HfVO4 (Cmmm)
functional: MACE-MPA-0 (machine-learned potential)
volume: 11.6 Å³ per atom

Sn5ZnO6 (No. 6), free-standing 2D crystal, 2 monolayers
functional: HSE06@PBE
remark: doubtful
electron affinity: 2.92 eV

HfTiO4 (No. 119)
functional: optB88-vdW
remark: doubtful: the cell and its end members may not have kept one structure
energy of mixing from TiO2 and HfO2 in the I41/amd structure: 26.46 meV/atom

ZnSiBi2 (No. 160)
functional: PET-MAD-S 1.6 (machine-learned potential)
formation energy: 0.21 eV per atom

rutile GeO2, (101) surface, slab thickness = 9.7 Å
functional: PBEsol
calculated band gap: 1.51 eV
lab value: bulk GeO2 (rutile, P42/mnm): band gap = 4.68 eV

MoP (P63/mmc), (10-10) surface, 11.1 Å film
functional: PBEsol
surface energy: 1.68 J/m²

In3Ga3Se5Te (No. 8)
functional: PBE+D3(BJ)
electron effective mass: 0.08 electron masses

GeSb2Se2Te2 (No. 160), free-standing 2D crystal, 1 monolayer
functional: rev-vdW-DF2
remark: doubtful
cleavage energy: 0.38 J/m²

GeSi2 (C2/m), neutral Si vacancy (next to 2 Ge and 2 Si), 36-atom cell
functional: PBE
mean outward shift of the defect site's first shell of neighbours: -0.193 Å
largest shift of a host atom: 0.268 Å

Bi2O2Te (No. 12)
functional: r²SCAN+D4
volume: 20.1 Å³ per atom

Nb5VN3 (No. 8), (010) surface, slab thickness = 4.6 Å
functional: PBE
density of states within about 0.2 eV of the Fermi level: 0.792 states/eV per atom

NaBa3SbO6 (No. 167)
functional: MACE-MPA-0 (machine-learned potential)
formation energy: -2.42 eV per atom

GeSiCSn (No. 8)
functional: SevenNet-0 (machine-learned potential)
volume: 18.4 Å³ per atom

rock-salt AgBr (No. 225)
functional: LDA
calculated band gap: 0.38 eV
lab value: band gap = 2.71 eV (single crystal, indirect, cryogenic temperature)

ZrSiC2 (No. 186), (10-10) surface, slab thickness = 14.2 Å
functional: PBE0@PBE
calculated band gap: 1.34 eV

CuTaO3 (No. 167)
functional: PBEsol
volume: 11.0 Å³ per atom

MgCdZnO3 (P3m1), (11-20) surface, 10.0 Å film
functional: PBE
electron affinity: 4.44 eV

WMoS4 (No. 8), free-standing 2D crystal, 1 monolayer
functional: PBE+D3(BJ)
cleavage energy: 0.54 J/m²

Mg4Se3Te (No. 8)
functional: PBEsol
lowest optical phonon at the zone centre (negative if imaginary): 44.65 cm⁻¹

CdI2-type MgI2, free-standing 2D crystal, 1 monolayer
functional: LDA+SOC
ionization energy: 6.20 eV

ZrTaC2 (No. 166), neutral C-site vacancy (VC), 28-site supercell
functional: PBE
density of states within about 0.4 eV of the Fermi level: 0.268 states/eV per atom

CdHgZn3S5 (No. 160), (11-20) surface, slab thickness = 7.8 Å
functional: HSE06
calculated band gap: 2.72 eV

Mg2CdAs2 (No. 115)
functional: MACE-MPA-0 (machine-learned potential)
elastic constant C44: 23.15 GPa

MoC (No. 194), (10-10) surface, slab thickness = 7.5 Å
functional: PW91
remark: doubtful: it includes the strain energy of another functional's geometry
surface energy: 2.16 J/m²